Simulation summary

RPBE run on Si dangling bond (backed by two Si and one O) near the interface of SiO2 on Si(001) under 1.5% biaxial compression, 0.7 Å into the Si from interface 2, total charge 0, reaction: Si• + H2 → Si-H + H (remark: one path at one site in one model; the released atom ends up bonded, not free; the same calculation in HSE06 missed its lab check) finished: energy of the initial state relative to the neutral dangling bond alone and H2 in the gas = 0.89 eV, energy of the transition state relative to the neutral dangling bond alone and H2 in the gas = 1.20 eV, energy of the final state relative to the neutral dangling bond alone and H2 in the gas = 0.86 eV